Computed values

Formula	Case	Theory	Remark	Energy barrier for the domain wall to step through the defect in the easier direction [eV]	Energy barrier for the DW to step through the point defect, hard direction of motion [eV]	Overall activation energy for the domain wall to cross the defect, easier direction [eV]	Largest overall uphill energy for the domain wall to get past the defect, harder of the two directions [eV]
tetragonal PbTiO$_3$ with an oxygen vacancy at a 180° domain wall on the (110) plane	strained to match SrTiO$_3$ in a and b, defect carrying charge +2 at (0.5, 0.5, 0) in units of the non-polar parent's lattice vectors, sheet density of one defect per 91 Å² of wall	LDA on r2SCAN+rVV10 geometries	not checked against measurements; uncorrected for its images' field, which can attract the wall; may not be converged with the cell's length	0.046	0.047	0.633	0.637